Computed values

| Crystal | Symmetry | Method | Result |
|---|---|---|---|
| AgWO₃ | #221 | DFT-PBEsol | bulk modulus B0 243 GPa |
| KLaHfTiO₆ | #216 | DFT-PBEsol | volume per atom 12.6 Å3/atom |